DFT results

When a magnesium-on-hafnium substitution in monoclinic HfO2 (charge -1, spin 1/2, about C1 symmetry, nucleus: Hf with 7 O at 2.03 to 2.22 Å, 2.16 Å from the atom with the most spin) is calculated with PBEsol on HSE06 geometries (remark: this charge is never the stable one; the isotropic part lacks core polarization), the A_iso(¹⁷⁷Hf) is -15.1 MHz and the dipolar ¹⁷⁷Hf hyperfine coupling constant T (A∥ = a_iso + 2T) is -0.52 MHz.
When Al on Si's site in HfSiO4 in I41/amd (charge 0, spin 1/2, about Cs symmetry, nucleus: Hf with 8 O at 2.09 to 2.35 Å, 2.35 Å from the atom with the most spin) is calculated with HSE06 (remark: a lower, rearranged state exists; the isotropic part lacks core polarization), the A_iso(¹⁷⁷Hf) is -10.0 MHz and the dipolar ¹⁷⁷Hf hyperfine coupling constant T (A∥ = a_iso + 2T) is -0.51 MHz.
We ran r2SCAN on HSE06 geometries on the hydrogen–vacancy complex (H_i–V_O) in ordered Hf0.5Zr0.5O2 in Pc (polar orthorhombic phase, Hf and Zr in alternate (001) planes, charge -2, spin 1/2, on the O site with 1 Hf and 2 Zr at a mean 2.11 Å, about C1 symmetry, nucleus: Hf with 7 O at 2.05 to 2.24 Å, 3.55 Å from the atom with the most spin) (remark: hardly checked against measurements for such a metal; the isotropic part lacks core polarization) and found that its A_iso(¹⁷⁷Hf) is 9.61 MHz and its dipolar ¹⁷⁷Hf hyperfine coupling constant T (A∥ = a_iso + 2T) is 0.20 MHz.